First-principles data

DFT-PBE run on 4H-zinc sulphide (P6_3mc), (10-10) slab, 13.3 Å thick finished: surface energy = 0.51 J/m²
DFT-PBEsol run on Ir3Ni2 (C2/m), (100) slab, 7.5 Å thick finished: surface energy = 3.00 J/m²
DFT-PBEsol run on ZnO (F-43m), (110) surface, 6.5 Å film finished: surface energy = 1.04 J/m²
PET-MAD-S 1.6 (machine-learned potential) run on Pb2SnSe3 (P-3m1), (11-20) slab, 10.7 Å thick finished: surface energy = 0.46 J/m²
DFT-PBE run on HfNbN2 (P-6m2), (11-20) surface, 6.1 Å film finished: surface energy = 2.29 J/m²
DFT-PBEsol run on In2NAs (P3m1), (11-20) slab, 7.7 Å thick finished: surface energy = 0.29 J/m²
PET-OMat-S (machine-learned potential) run on AgGaNBr (R3m), (11-20) slab, 5.0 Å thick finished: surface energy = 0.45 J/m²
DFT-PBE run on ilmenite cadmium metastannate, (0001) slab, 15.0 Å thick (remark: doubtful: it includes the strain energy of another functional's geometry) finished: surface energy = 0.49 J/m²
PET-OMat-S (machine-learned potential) run on ScGaN2 (P3m1), (11-20) slab, 10.1 Å thick finished: surface energy = 1.27 J/m²
DFT-PBE run on CdInAlO4 (R3m), (11-20) slab, 5.0 Å thick finished: surface energy = 0.90 J/m²
RPBE run on Ti2NbN3 (Immm), (010) slab, 6.5 Å thick (remark: doubtful: it includes the strain energy of another functional's geometry) finished: surface energy = 0.95 J/m²
DFT (LDA) run on L10 NiZn, (110) slab, 7.7 Å thick finished: surface energy = 2.15 J/m²
DFT-PBE run on ZrTiSi2 (Pmn2_1), (100) slab, 9.2 Å thick (remark: doubtful: it includes the strain energy of another functional's geometry) finished: surface energy = 1.83 J/m²
DFT-PBE run on B20 nickel monosilicide (P2_13), (001) slab, 6.8 Å thick finished: surface energy = 0.87 J/m²
WC run on Zr2Au (I4/mmm), (100) slab, 5.0 Å thick (remark: doubtful: it includes the strain energy of another functional's geometry) finished: surface energy = 1.91 J/m²
DFT-PBE run on titanium monosilicide (Cmmm), (010) slab, 4.1 Å thick (remark: doubtful: it includes the strain energy of another functional's geometry) finished: surface energy = 1.00 J/m²
DFT (r2SCAN) run on MgSnSTe (R3m), (11-20) slab, 14.2 Å thick (remark: doubtful: it includes the strain energy of another functional's geometry) finished: surface energy = 0.22 J/m²
PBEsol+D3(BJ) run on zinc-blende CdSe (F-43m), (110) surface, 8.6 Å film (remark: doubtful: it includes the strain energy of another functional's geometry) finished: surface energy = 0.55 J/m²
DFT-PBEsol run on InGaAlN3 (P2_1), (100) slab, 9.8 Å thick finished: surface energy = 1.94 J/m²
PBE+D3 run on Mg2SnSiN4 (I-4), (100) surface, 4.7 Å film (remark: doubtful: it includes the strain energy of another functional's geometry) finished: surface energy = 1.81 J/m²
PET-OMat-S (machine-learned potential) run on Pb3SSeTe (Imm2), (010) slab, 9.5 Å thick finished: surface energy = 0.17 J/m²
DFT (LDA) run on Pb4SnSe5 (R-3m), (010) slab, 8.6 Å thick finished: surface energy = 0.43 J/m²
revPBE+D3(BJ) run on indium(III) nitride, (11-20) slab, 3.6 Å thick (remark: doubtful: it includes the strain energy of another functional's geometry) finished: surface energy = 1.44 J/m²
r2SCAN+D3(BJ) run on ferroelectric lithium tantalate (R3c), (11-20) slab, 5.1 Å thick finished: surface energy = 1.41 J/m²
DFT (LDA) run on xenotime yttrium orthophosphate, (110) slab, 9.7 Å thick finished: surface energy = 1.21 J/m²
DFT-PBEsol run on magnesium germanium nitride (R3m), (11-20) slab, 9.6 Å thick finished: surface energy = 1.21 J/m²
PET-OMat-S (machine-learned potential) run on Mg4SiGe (R-3m), (11-20) surface, 6.8 Å film finished: surface energy = 0.79 J/m²
DFT (r2SCAN) run on CoNi (P-6m2), (11-20) slab, 6.1 Å thick (remark: doubtful: it includes the strain energy of another functional's geometry) finished: surface energy = 2.56 J/m²
SevenNet-l3i5 (machine-learned potential) run on baddeleyite-type NbNO (P21/c), (010) surface, 7.5 Å film finished: surface energy = 2.07 J/m²
PBE+D3(BJ) run on Pb3GeSn2 (Imm2), (010) slab, 13.9 Å thick (remark: doubtful: it includes the strain energy of another functional's geometry) finished: surface energy = 0.57 J/m²
r2SCAN+D3(BJ) run on aluminum arsenide, (110) slab, 10.0 Å thick finished: surface energy = 1.01 J/m²
DFT-PBEsol run on In2Al3P3As2 (R3m), (11-20) slab, 4.0 Å thick finished: surface energy = 0.63 J/m²